Computed values

Within MACE-MPA-0 (machine-learned potential), Ba2TiNbO6 (P4/mmm, tetragonal) is found to have a lowest optical phonon at the zone centre (negative if imaginary) of -99.42 cm⁻¹.

Sn8SSe3Te4 (C2/m, monoclinic) was studied in PET-MAD-S 1.6 (machine-learned potential), where its lowest optical phonon at the zone centre (negative if imaginary) equals -69.73 cm⁻¹.

SnWS2Se2 (P3m1, trigonal) was studied in rVV10, where its lowest optical phonon at the zone centre (negative if imaginary) equals 24.88 cm⁻¹.

Within PBE+D3(BJ), 1T-SnSe2 (P-3m1) is found to have a lowest optical phonon at the zone centre (negative if imaginary) of 123.5 cm⁻¹.

MnPdPt2 (P4mm, tetragonal) was studied in MACE-MPA-0 (machine-learned potential), where its lowest optical phonon at the zone centre (negative if imaginary) equals 48.99 cm⁻¹.

Within PBEsol, Al2PSb (R-3m, rhombohedral) is found to have a lowest optical phonon at the zone centre (negative if imaginary) of 112.5 cm⁻¹.

Within PBE, GaAlAsSb (R3m, rhombohedral) ((0001) in-plane biaxial strain of -2%) is found to have a lowest optical phonon at the zone centre (negative if imaginary) of 50.53 cm⁻¹.

Within PET-OMat-S (machine-learned potential), AlTaCSi (R3m, rhombohedral) is found to have a lowest optical phonon at the zone centre (negative if imaginary) of 154.2 cm⁻¹.